Calculated properties

At the PBEsol ΔSCF on r2SCAN+rVV10 geometries level, a surface Pt atom (bonded to H and 9 Pt, and to Ge of the adsorbate; 0.1 Å above the adsorbate-free surface's top heavy atom; one of 3 alike) beside reacted GeH4 (split into GeH (on Pt) and 3 × H (on Pt)) on pristine platinum (111) substrate (coverage 0.94 per nm²) (remark: its lab check passed, but had no case like this; other products may be lower) shows a core-level Pt 4f7/2 binding energy (from the Fermi level, calibrated to one measured line) of 71.47 eV and a core-level Pt 4f7/2 binding-energy shift (relative to the substrate's own line) of 0.40 eV.